[HSE06 ΔSCF on r²SCAN+rVV10 geometries] bare alpha-quartz SiO2 (0001) with a siloxane (Si–O–Si) bridged termination, C atom (in C9H24HfN3; bonded to 2 H, N and C; one of 3 alike) of the adsorbed product of the step Hf(NEtMe)4 → Hf(NEtMe)3* + NEtMe*, adsorbed at a surface density of 0.70 × 10¹⁴ per cm² (remark: its lab check passed, but had no case like this; the product may have lower forms): C 1s binding energy (referenced to the vacuum level of the adsorbate-free surface, calibrated to one measured line) = 291.00 eV
[DFT-HSE06] silicon atom replacing molybdenum next to a missing sulfur atom in a free-standing 2H-MoS2 monolayer (remark: not checked against measurements): formation energy when neutral (from diamond-structure Si, bcc Mo and α-S) = 5.30 eV
[DFT-r2SCAN] GaSb (F-43m) with Mg on 6.25% of the Ga sites (1.1×10²¹ cm⁻³), periodic array of neutral dopants, at the undoped r2SCAN+rVV10 lattice, no spin-orbit coupling (remark: not checked against measurements): ratio of free-hole concentration to dopant concentration = 1
[rev-vdW-DF2] BH2OC(CH3)(CHC(CH3)(O))* → BHOC(CH3)(CHC(CH3)(O))* + H* on Rh(100) (remark: this method missed its lab check; a lower, chelated state may have been missed): Ea from the adsorbed reactant = 0.26 eV
[LAK] Al-for-Ta substitution in the TaN(001)/a-SiO2/TaN(001) stack (excess O: 4.0 nm⁻²), interface 1, 2.1 Å from the electrode's outermost plane, site bonded to 5 N and 1 O, 8.0×10¹³ /cm² (remark: one site in one model; the defect moves or rebonds away from this site; includes another atom's leaving its site; not checked against measurements): formation energy at the electrode's Fermi level (against fcc Al and bcc Ta) = -1.55 eV
[binary-encounter-Bethe (BEB) theory on Hartree-Fock orbitals with an ωB97M-V threshold] gaseous TeH(hmds), name: (bis(trimethylsilyl)amido)hydridotellurium (remark: not checked against measurements): 10 eV total electron ionisation (EI) cross-section = 0.689 Å², 12 eV total electron ionisation (EI) cross-section = 1.72 Å², 15 eV total electron ionisation (EI) cross-section = 4.56 Å², 20 eV total electron ionisation (EI) cross-section = 11.8 Å², 30 eV total electron ionisation (EI) cross-section = 21.7 Å², 50 eV total electron ionisation (EI) cross-section = 29.3 Å²
[DFT-r2SCAN] amorphous ternary oxide containing gallium and zinc in a mole ratio of 1 to 1, O atom (neighbours Ga at 1.87 Å (which has 4 O), Ga at 1.89 Å (4 O), Ga at 1.91 Å (3 O); 2.98 Å from the defect) at an O vacancy (charge 0; the missing O was bonded to 1 Ga and 2 Zn; nearest metals Ga at 1.4 Å, Zn at 1.5 Å, Zn at 1.8 Å, Ga at 3.3 Å and Ga at 3.4 Å) (remark: such values missed their lab check; a learned potential made the glass): ¹⁷O QCC (C_Q) = 5.56 MHz, quadrupolar asymmetry parameter ηQ = 0.13
[r²SCAN with semicore states] amorphous 10:1:1 indium-gallium-zinc oxide, O atom (bonded to 4 In at 2.13 to 2.39 Å), non-defective cell, melt-quench realization 6 (remark: such values missed their lab check; a learned potential made the glass): ¹⁷O QCC (C_Q) = 2.02 MHz
[RPBE on r²SCAN geometries] AlTa2C [P63/mmc, hexagonal], Hf diffusion via vacancies, from substitutional Hf on the Al sublattice plus an Al vacancy, the most stable pair having Hf on an Ta site (remark: the same calculation in r2SCAN missed its lab check; diffusion in real samples may be far faster): activation energy of diffusion with equilibrium vacancies, referenced to bulk Al = 3.83 eV
[rev-vdW-DF2] elementary step HCOOH(ads) → CHOH(ads) + O(ads) on Mo(110) at a toluene precoverage of 1.1 nm⁻², slab cell with a surface area of 1.75 nm² (remark: this method missed its lab check on clean surfaces' barriers): Ea from the adsorbed reactant = 0.48 eV, reverse activation barrier from the separately adsorbed products = 1.51 eV
[PBEsol on r²SCAN+rVV10 geometries] rutile TiO2 with 4 V for Ti and 1 Ti vacancy in 16 formula units, lowest arrangement found, stress-free, space group C2, the ideal rutile cell's axes a ≤ b (remark: not checked against measurements): mean Born dynamical charge of vanadium in the a direction = 5.97 e, mean Born effective charge Z*bb of V = 5.97 e, avg. V Born effective charge (BEC, cc component) = 5.78 e, mean Born dynamical charge of titanium in the a direction = 6.38 e, mean Born effective charge Z*bb of Ti = 6.38 e, avg. Ti Born effective charge (BEC, cc component) = 7.39 e
[DFT-PBEsol] zinc-blende AlAs, Sn interstitial defect (Sn_i), at the energy minimum of the migration path (remark: a rival form or path lies close; not checked against measurements): relaxation volume of the defect with charge +2, electron chemical potential at the VBM = 25.8 Å3, trace of the relaxation volume tensor for q = +2, EF at the CBM = 18.4 Å3
[PBEsol on HSE06 geometries] monoclinic ZrO2, Cl-F pair (Cl_O–F_i), charge +1, spin 1/2, on the O site with 3 Zr at a mean 2.09 Å, about C1 symmetry, nucleus: O with 3 Zr at 2.04 to 2.14 Å, 2.57 Å from the atom with the most spin (remark: this charge is never the stable one): ¹⁷O isotropic hyperfine coupling constant = -4.30 MHz, anisotropic ¹⁷O hyperfine coupling constant b (A∥ = a + 2b) = -4.69 MHz, electric quadrupole interaction constant eQV_zz/h of O-17 = -0.68 MHz, atomic spin population (Voronoi partitioning) = 0.028 electrons
[DFT-r2SCAN] substitutional Re on the Ru site in amorphous Ru37Ta37N26, mean across local environments, one per site (remark: not checked against measurements; a learned potential made the glass; only 2 sites gave a value; sites were chosen for an easy hop of the host's atom): ΔE‡ for the hop into a neighboring Ru vacancy = 1.50 eV
[HISS] a regular As-As bond with added H near the interface of Al2O3 on As-terminated In0.5Ga0.5As(001), 1.2 Å into the In0.5Ga0.5As from interface 2, the lower As-terminated (001) face of In0.5Ga0.5As against Al2O3 (remark: one site in one model; a metastable level in HSE06; includes a wider rearrangement of the stack; the same calculation in HSE06 missed its lab check): (0/-1) charge transition level above the VBM of In0.5Ga0.5As = 0.49 eV
[DFT-PBEsol] non-polar Pbcn phase of HfO2 with 6.25% of the cations replaced by La and 1.56% of the O sites vacant for charge compensation, film constrained in plane to the (001) net of the polar phase, biaxially strained by -3%, own lowest-energy orientation, alloy modeled by one Hf30La2O63 SQS (remark: not checked against measurements): min(apc, bpc, cpc) = 4.892 Å, bpc (apc ≤ bpc ≤ cpc) = 5.101 Å, max(apc, bpc, cpc) = 5.769 Å
[r²SCAN ΔSCF] sapphire (Al2O3), Ga-N pair (Ga_Al–N_O), charge +3, atom: O with 1 N at 1.49 Å and 3 Al at 1.86 to 2.18 Å, 1.5 Å from the defect (remark: such values missed their lab check): binding-energy shift of the O 1s photoemission peak from its position in the defect-free material = 3.69 eV, initial-state contribution to the O 1s core-level shift relative to the perfect crystal = 4.16 eV, final-state contribution to the O 1s core-level shift relative to the perfect crystal = -0.47 eV
[HSE06 on r²SCAN geometries] amorphous ternary oxide containing indium and zinc in a mole ratio of 1 to 1, In atom (bonded to 5 O; 3.08 Å from the defect) at interstitial H (charge -1; as a hydroxyl; nearest metals Zn at 2.4 Å, Zn at 2.5 Å, Zn at 2.8 Å, Zn at 2.8 Å and Zn at 2.8 Å) (remark: such values missed their lab check, which had only other elements; a learned potential made the glass; it may ionize in a larger cell; metals trap two of the electrons, and in HSE06 such forms are almost never as stable as charge +1): indium-115 quadrupolar coupling C_Q = -183 MHz
[LAK on r²SCAN geometries] amorphous ternary oxide containing indium and zinc in a mole ratio of 1 to 3, O atom (bonded to 1 In and 3 Zn; to 2 In and 2 Zn without the defect; 3.70 Å from the defect) at an O vacancy holding one H (charge -1; as H on metal; the missing O was bonded to 1 In and 3 Zn; nearest metals Zn at 1.9 Å, Zn at 2.1 Å, Zn at 2.1 Å, In at 2.2 Å and Zn at 3.1 Å) (remark: such values missed their lab check; a learned potential made the glass; it may ionize in a larger cell; metals trap two of the electrons, and in HSE06 such forms are almost never as stable as charge +1): ¹⁷O QCC (C_Q) = 3.51 MHz
[DFT-r2SCAN] am-InGaZnO4, O atom (bonded to 1 In, 1 Ga and 1 Zn; 3.70 Å from the defect) at interstitial H (charge +1; as a hydroxyl; nearest metals Zn at 2.6 Å, In at 2.6 Å, Ga at 2.6 Å, In at 2.7 Å and Zn at 2.8 Å) (remark: not checked against measurements; a learned potential made the glass; includes a lasting rearrangement of the glass; without the cell's charged background, about 0.2 eV higher per unit of positive charge; with the core hole its sign may differ): O 1s XPS binding energy shift (initial-state approximation) referenced to the mean of all O sites in the defect-free film = -0.22 eV, ΔEB(O 1s, initial state) with respect to the same site in the defect-free cell = 0.00 eV
[DFT-HSE06] H_i defect in amorphous Al-Sn-Zn oxide, cation ratio Al:Sn:Zn = 1:2:4, 4-site average, 2 Zn around the site (remark: a learned potential made the glass; not checked against measurements; in r2SCAN it would probably ionise first at some sites): lowest barrier for a single H hop between metal atoms, charge state -1 = 0.82 eV
[DD-PBE0 on HSE06 geometries] cubic Y2O3 [Ia-3], N on O's site next to Si on Y's site, charge +3, spin 1/2, on the Y site with 6 O at a mean 2.28 Å, about C1 symmetry, nucleus: Y with 6 O at 2.18 to 2.47 Å, 3.37 Å from the atom with the most spin: atomic spin population (Voronoi partitioning) = 0.006 electrons
[B3LYP-D4/C-PCM] fourth transition state in the aqueous cleavage of the Si-O bond of Si(NH2)(OH)2-OSiH3 (a cluster model of silicon oxynitride) by HO2⁻ (keeping its O-O bond), 3 further explicit waters, etchant at 1 mol/L, associative path; at this point: Si-O breaks: Si–O(leaving group) distance = 2.517 Å, absolute value of the imaginary frequency = 115 cm^-1
[PBE0-D3(BJ)/SMD//B3LYP-D4] water attack on cluster-modeled SiGe (Si(OH)3-Ge(GeH3)3) with Si-Ge bond rupture in aqueous solution, neat H₂O, 3 added explicit H₂O, associative route other than the lowest-lying one located (remark: this method missed its lab check; ωB97M-V's barriers for Ge and SiGe are far above those from measured etch rates): ΔG‡(25 °C, largest rise from reactants or any earlier minimum) = 66.6 kJ mol⁻¹